Task: estimate the r2SCAN result for cubic RuSi (ruthenium monosilicide) (Pm-3m) (in shear on (001) along [100], other stresses relaxed) (remark: past the first instability in r2SCAN).
Answer: true shear stress at a shear strain of 14% 14.3 GPa, true shear stress at a shear strain of 17.5% 18.0 GPa, true shear stress at a shear strain of 21% 21.0 GPa, true shear stress at a shear strain of 24.5% 23.2 GPa, true shear stress at a shear strain of 28% 24.7 GPa and true shear stress at a shear strain of 31.5% 25.0 GPa

Q: What does RPBE give for cubic GaAs (gallium monoarsenide) (F-43m) (in shear on (111) along [1-10], other stresses relaxed)?
A: The true shear stress at a shear strain of 21% is 5.44 GPa, the true shear stress at a shear strain of 24.5% is 5.83 GPa, the true shear stress at a shear strain of 28% is 6.05 GPa, the true shear stress at a shear strain of 29.9% is 6.06 GPa, the true shear stress at a shear strain of 31.5% is 6.05 GPa and the true shear stress at a shear strain of 33.2% is 5.98 GPa.

Task: estimate the r2SCAN result for tetragonal BaTiO3 (barium metatitanate) (P4mm) (tetragonal perovskite structure, in shear on (010) along [101], other stresses relaxed) (remark: in r2SCAN the structure is unstable, or nearly so, even before it's strained; the structure may change to another form before the highest stress).
Answer: true shear stress at a shear strain of 31.5% 11.7 GPa, true shear stress at a shear strain of 35% 12.2 GPa and true shear stress at a shear strain of 35.9% 12.3 GPa

Q: What does PBEsol give for tetragonal NbP (niobium monophosphide) (I41md) (NbAs-type structure, in shear on (001) along [110], other stresses relaxed)?
A: The true shear stress at a shear strain of 1.4% is 1.59 GPa, the true shear stress at a shear strain of 3.5% is 3.98 GPa, the true shear stress at a shear strain of 7% is 7.90 GPa, the true shear stress at a shear strain of 10.5% is 11.4 GPa, the true shear stress at a shear strain of 14% is 14.3 GPa and the true shear stress at a shear strain of 17.5% is 16.2 GPa.

Task: estimate the r2SCAN result for cubic InAs (indium monoarsenide) (F-43m) (under a constant hydrostatic pressure of 8 GPa, in shear on (111) along [11-2], other stresses relaxed, stress and strain counted from the hydrostatic state).
Answer: true shear stress at a shear strain of 1.4% 0.29 GPa, true shear stress at a shear strain of 3.5% 0.66 GPa, true shear stress at a shear strain of 7% 1.20 GPa, true shear stress at a shear strain of 10.5% 1.63 GPa, true shear stress at a shear strain of 14% 1.94 GPa and true shear stress at a shear strain of 17.5% 2.16 GPa

Task: estimate the RPBE result for orthorhombic NiGe (nickel monogermanide) (Pnma) (MnP-type structure, axes b < a < c, in shear on (010) along [100], other stresses relaxed).
Answer: true shear stress at a shear strain of 17.5% 11.3 GPa, true shear stress at a shear strain of 18.4% 11.2 GPa, true shear stress at a shear strain of 19.2% 10.8 GPa and true shear stress at a shear strain of 21% 2.28 GPa

Q: What does PBEsol give for Ru (Fm-3m) (under a constant hydrostatic tension of 2 GPa, in shear on (111) along [11-2], other stresses relaxed, stress and strain counted from the hydrostatic state)?
A: The true shear stress at a shear strain of 1.4% is 2.11 GPa, the true shear stress at a shear strain of 3.5% is 5.24 GPa and the true shear stress at a shear strain of 7% is 10.7 GPa.

Q: What does PBEsol give for cubic NaCl (common salt) (Fm-3m) (in shear on (001) along [110], other stresses relaxed)?
A: The true shear stress at a shear strain of 21% is 2.07 GPa, the true shear stress at a shear strain of 24.5% is 2.23 GPa, the true shear stress at a shear strain of 28% is 2.32 GPa, the true shear stress at a shear strain of 31.5% is 2.32 GPa and the true shear stress at a shear strain of 35% is 2.25 GPa.

Q: What does RPBE give for hexagonal Be (beryllium) (P63/mmc) (in shear on (0001) along [1-100], other stresses relaxed)?
A: The true shear stress at a shear strain of 1.4% is 2.25 GPa, the true shear stress at a shear strain of 3.5% is 5.56 GPa, the true shear stress at a shear strain of 7% is 10.7 GPa, the true shear stress at a shear strain of 10.5% is 14.7 GPa, the true shear stress at a shear strain of 12.2% is 15.9 GPa and the true shear stress at a shear strain of 14% is 16.4 GPa.

Q: What does PBEsol give for cubic CuBe (Pm-3m) (in shear on (112) along [-1-11], other stresses relaxed)?
A: The true shear stress at a shear strain of 21% is 4.27 GPa, the true shear stress at a shear strain of 22.8% is 4.28 GPa, the true shear stress at a shear strain of 24.5% is 4.31 GPa, the true shear stress at a shear strain of 28% is 4.64 GPa, the true shear stress at a shear strain of 28.9% is 4.73 GPa and the true shear stress at a shear strain of 29.8% is 4.77 GPa.

Q: What does PBEsol give for an ordered alloy with Ti substituting for 1 of 16 Ge atoms in Ge (germanium) (Fd-3m) (neutral Ge15Ti cell of symmetry F-43m, in shear on (111) along [11-2], other stresses relaxed)?
A: The true shear stress at a shear strain of 1.4% is 0.39 GPa, the true shear stress at a shear strain of 3.5% is 0.94 GPa, the true shear stress at a shear strain of 7% is 1.80 GPa, the true shear stress at a shear strain of 8.8% is 2.18 GPa, the true shear stress at a shear strain of 10.5% is 2.51 GPa and the true shear stress at a shear strain of 11.4% is 2.62 GPa.

Q: What does RPBE give for Ni (Fm-3m) (in shear on (111) along [1-10], other stresses relaxed)?
A: The true shear stress at a shear strain of 1.4% is 0.96 GPa, the true shear stress at a shear strain of 3.5% is 2.36 GPa, the true shear stress at a shear strain of 7% is 4.30 GPa, the true shear stress at a shear strain of 10.5% is 5.53 GPa, the true shear stress at a shear strain of 12.2% is 5.82 GPa and the true shear stress at a shear strain of 14% is 5.84 GPa.

Q: What does RPBE give for SiC (F-43m) (in shear on (110) along [001], other stresses relaxed)?
A: The true shear stress at a shear strain of 1.4% is 3.30 GPa, the true shear stress at a shear strain of 3.5% is 8.23 GPa, the true shear stress at a shear strain of 7% is 16.4 GPa, the true shear stress at a shear strain of 10.5% is 24.3 GPa, the true shear stress at a shear strain of 14% is 32.0 GPa and the true shear stress at a shear strain of 17.5% is 39.0 GPa.

Task: estimate the RPBE result for hexagonal Ti2AlN (P63/mmc) (MAX-phase structure, in shear on (10-10) along [-12-10], other stresses relaxed).
Answer: true shear stress at a shear strain of 1.4% 1.63 GPa, true shear stress at a shear strain of 3.5% 4.05 GPa, true shear stress at a shear strain of 7% 7.80 GPa, true shear stress at a shear strain of 10.5% 11.1 GPa, true shear stress at a shear strain of 14% 14.2 GPa and true shear stress at a shear strain of 17.5% 17.0 GPa

Task: estimate the PBEsol result for cubic GaSb (gallium(III) antimonide) (F-43m) (in shear on (110) along [1-10], other stresses relaxed).
Answer: true shear stress at a shear strain of 21% 3.41 GPa, true shear stress at a shear strain of 24.5% 3.53 GPa, true shear stress at a shear strain of 28% 3.49 GPa and true shear stress at a shear strain of 31.5% 3.34 GPa

Q: What does r2SCAN give for cubic TaC (tantalum(IV) carbide) (Fm-3m) (in shear on (111) along [11-2], other stresses relaxed) (remark: past the first instability in r2SCAN)?
A: The true shear stress at a shear strain of 14% is 33.2 GPa, the true shear stress at a shear strain of 17.5% is 39.1 GPa, the true shear stress at a shear strain of 21% is 43.7 GPa, the true shear stress at a shear strain of 24.5% is 46.6 GPa, the true shear stress at a shear strain of 28% is 48.9 GPa and the true shear stress at a shear strain of 31.5% is 51.1 GPa.

Task: estimate the optB88-vdW result for hexagonal MoS2 (moly disulfide) (P63/mmc) (2H polytype, in shear on (10-10) along [-12-10], other stresses relaxed).
Answer: true shear stress at a shear strain of 1.4% 1.10 GPa, true shear stress at a shear strain of 3.5% 2.71 GPa, true shear stress at a shear strain of 7% 5.21 GPa, true shear stress at a shear strain of 10.5% 7.32 GPa and true shear stress at a shear strain of 14% 8.88 GPa

Q: What does r2SCAN give for hexagonal MoSi2 (moly disilicide) (P6222) (C40 structure, in shear on (0001) along [-12-10], other stresses relaxed) (remark: treated as a metal, though r2SCAN gives it a small gap)?
A: The true shear stress at a shear strain of 1.4% is 2.19 GPa, the true shear stress at a shear strain of 3.5% is 5.46 GPa, the true shear stress at a shear strain of 7% is 10.8 GPa, the true shear stress at a shear strain of 10.5% is 15.9 GPa, the true shear stress at a shear strain of 14% is 20.5 GPa and the true shear stress at a shear strain of 17.5% is 24.5 GPa.

Q: What does PBEsol give for Pd (Fm-3m) (in shear on (111) along [-1-12], other stresses relaxed) (remark: past the first instability in r2SCAN)?
A: The true shear stress at a shear strain of 31.5% is 8.14 GPa.

Q: What does r2SCAN give for Rh (Fm-3m) (in shear on (110) along [1-10], other stresses relaxed) (remark: run without spin, though a magnetic state lies lower at the highest stress; past the first instability in r2SCAN)?
A: The true shear stress at a shear strain of 17.5% is 17.8 GPa, the true shear stress at a shear strain of 21% is 19.2 GPa, the true shear stress at a shear strain of 22.5% is 19.3 GPa, the true shear stress at a shear strain of 24.5% is 19.1 GPa and the true shear stress at a shear strain of 28% is 16.3 GPa.

Q: What does r2SCAN give for hexagonal BN (boron nitride) (P63mc) (wurtzite structure, in shear on (0001) along [1-100], other stresses relaxed)?
A: The true shear stress at a shear strain of 21% is 62.7 GPa and the true shear stress at a shear strain of 24.5% is 68.7 GPa.

Task: estimate the r2SCAN result for cubic CoSi (cobalt monosilicide) (P213) (B20 structure, in shear on (001) along [110], other stresses relaxed).
Answer: true shear stress at a shear strain of 21% 22.6 GPa and true shear stress at a shear strain of 24.5% 23.4 GPa

Task: estimate the RPBE result for cubic VN (vanadium(III) nitride) (Fm-3m) (in shear on (001) along [110], other stresses relaxed) (remark: in r2SCAN the structure is unstable, or nearly so, even before it's strained).
Answer: true shear stress at a shear strain of 21% 19.2 GPa, true shear stress at a shear strain of 24.5% 22.1 GPa, true shear stress at a shear strain of 28% 25.0 GPa, true shear stress at a shear strain of 31.5% 27.5 GPa, true shear stress at a shear strain of 35% 29.2 GPa and true shear stress at a shear strain of 36.4% 29.5 GPa

Q: What does PBEsol give for trigonal Ni2Al3 (P-3m1) (D513 structure, in shear on (11-20) along [0001], other stresses relaxed) (remark: the indices depend on the axes' setting, which may be turned 180° about c from the usual one)?
A: The true shear stress at a shear strain of 1.4% is 1.35 GPa, the true shear stress at a shear strain of 3.5% is 3.32 GPa, the true shear stress at a shear strain of 7% is 6.40 GPa, the true shear stress at a shear strain of 10.5% is 9.18 GPa, the true shear stress at a shear strain of 14% is 11.4 GPa and the true shear stress at a shear strain of 17.5% is 13.0 GPa.